crystal & space group & system & functional & remark & A_iso(²⁹Si) [MHz] & ²⁹Si dipolar hyperfine coupling T (A∥ = a_iso + 2T) [MHz] \\
\hline
4H-silicon carbide & No. 186 & S-on-C substitution adjacent to interstitial N, 4H polytype, charge 0, spin 1/2, on the hexagonal site of C, about C1 symmetry, nucleus: Si with 4 C at 1.88 to 1.89 Å and 1 Si at 2.63 Å, 2.63 Å from the atom with the most spin & r2SCAN on HSE06 geometries & this charge is never the stable one; the isotropic part lacks core polarization & 6.64 & -2.28 \\
diamond cubic silicon & - & substitutional Pt dopant adjacent to a substitutional Se dopant, charge +1, spin 1/2, about C1 symmetry, nucleus: Si with 4 Si at 2.35 to 2.38 Å, 3.85 Å from the atom with the most spin & r2SCAN on HSE06 geometries & sensitive to the k-mesh; rough, as it's sensitive to the k-mesh; the isotropic part lacks core polarization & -35.4 & -4.35 \\
alpha-quartz SiO2 & P3221 & C on O's site next to Zr on Si's site, charge +1, spin 1/2, about C1 symmetry, nucleus: Si with 4 O at 1.59 to 1.65 Å, 2.73 Å from the atom with the most spin & PBEsol on HSE06 geometries & a lower, rearranged state exists; the isotropic part lacks core polarization & -3.61 & -1.46 \\
beta-Si3N4 & P63/m & C on N's site next to Si on N's site, charge -1, spin 1/2, on the N site with 3 Si at a mean 1.73 Å and the N site with 3 Si at a mean 1.73 Å, about C1 symmetry, nucleus: Si with 3 N at 1.73 to 1.74 Å and 1 Si at 2.19 Å, 3.55 Å from the atom with the most spin & DD-PBE0 on HSE06 geometries & this charge is never the stable one; the isotropic part lacks core polarization & -67.5 & -3.12 \\
zinc-blende SiGe & No. 216 & Ni-on-Si substitution, an ordered alloy, charge +1, spin 1/2, about C3v symmetry, nucleus: Si with 4 Ge at 2.40 Å, 7.86 Å from the atom with the most spin, mean of 3 alike & HSE06 & sensitive to the k-mesh; rough, as it's sensitive to the k-mesh; the isotropic part lacks core polarization & -3.20 & -1.00 \\
zircon-type hafnium silicate & - & antisite Si on the Hf sublattice adjacent to antisite Si on the Hf sublattice, charge +1, spin 1/2, about C1 symmetry, nucleus: Si with 4 O at 1.59 to 1.68 Å, part of the defect, 3.97 Å from the atom with the most spin & HSE06 & the isotropic part lacks core polarization & 0.01 & -0.21 \\